First-principles data

(100)-oriented BaZn<sub>2</sub>Sb<sub>2</sub> surface (space group P4/nmm, no. 129), 12.6 Å thin film; r²SCAN (remark: doubtful); density of states within about 0.2 eV of the Fermi level: 0.340 states/eV per atom
HfSeTe (space group Cm), sheet, 1 layer; rVV10; density of states within about 0.2 eV of the Fermi level: 0.196 states/eV per atom